Calculated properties

Ba₅Ag₂Sn (space group Fmmm), Pb_Ag, substituted fraction x = 1/8; HSE12s; N(E) within ~0.4 eV of E_F 0.818 states/eV per atom
B2 MnPd; HSE12s; N(E) within ~0.4 eV of E_F 0.358 states/eV per atom; max. atomic spin moment m_s 4.654 μB [measured: MnPd (P4/mmm): ordered moment = 4.4 μB (for Mn, neutron diffraction)]